Calculated properties

We ran optPBE-vdW on Ti2WAl [P4/mmm] and found that its elastic modulus C13 is 99.89 GPa, its elastic modulus C33 is 199.8 GPa, its elastic modulus C44 is 77.22 GPa, its isotropic Poisson ratio (VRH) is 0.290, its longitudinal wave speed c_L in a polycrystal is 5.481 km s⁻¹ and its shear sound speed (polycrystalline) is 2.982 km s⁻¹. We ran vdW-DF3-opt2 on WSn2S5Se [P3m1] and found that its enthalpy of formation is -0.46 eV per atom. We ran MACE-MPA-0 (machine-learned potential) on KCaTa2O6 [Fm-3m] (on the lattice of KBaTa2O6) and found that its polycrystalline shear modulus in the Voigt-Reuss-Hill approximation is 77.80 GPa, its Young's modulus (Voigt–Reuss–Hill average) is 197.4 GPa, its elastic modulus C11 is 290.7 GPa, its elastic modulus C12 is 68.26 GPa, its elastic modulus C44 is 61.04 GPa and its isotropic Poisson ratio (VRH) is 0.269. We ran r2SCAN on CrB-type VB (-1.5% uniaxial strain along [010]) and found that its N(E) within ~0.2 eV of E_F is 0.281 states/eV per atom, its Fermi-surface average of v_F is 4.058 10⁵ m/s, its strain energy E_s is 4.315 meV/atom and its tension-positive uniaxial stress is -10.24 GPa. We ran PET-OMat-S (machine-learned potential) on Fe6CoNi5 [P2/m] and found that its polycrystalline shear modulus in the Voigt-Reuss-Hill approximation is 75.46 GPa, its Young's modulus (Voigt–Reuss–Hill average) is 196.3 GPa, its isotropic Poisson ratio (VRH) is 0.301, its longitudinal wave speed c_L in a polycrystal is 5.583 km s⁻¹, its shear sound speed (polycrystalline) is 2.980 km s⁻¹ and its Debye temperature from elastic constants is 443.0 K. We ran PBEsol on Ba3MoS6 [C2/m] and found that its crystallographic density D_x is 4.335 g/cm3, its mean NN distance is 2.574 angstrom, its a is 11.86 angstrom, its b-axis length is 6.898 angstrom, its c is 7.602 angstrom and its cell angle beta (conventional cell) is 120.4 °. When Cu2CoAlO4 [P-3m1] is calculated with CHGNet 0.3.0 (machine-learned potential) (remark: without LO-TO splitting), the top zone-centre optical mode is 659 cm⁻¹. We ran PBEsol on CrPtPdNi [P2/m] (+1.6% biaxial strain in the (010) plane, other dimensions held) and found that its theoretical energy band gap is 0.00 eV. We ran r²SCAN+D4 on C4H6O2Se2 [P-1] and found that its harmonic mean of the directional hole effective masses is 3.258 m_e. When SnSi6C3Ge4 [Cm] (-1.5% uniaxial strain along [100]) is calculated with PBEsol, the N(E) within ~0.4 eV of E_F is 0.181 states/eV per atom. We ran PET-OMat-S (machine-learned potential) on TiMo4In [F-43m] (remark: without LO-TO splitting) and found that its top zone-centre optical mode is 298 cm⁻¹. We ran TM on ordered ScAs0.75P0.25 [Pm-3m] and found that its theoretical energy band gap is 0.00 eV.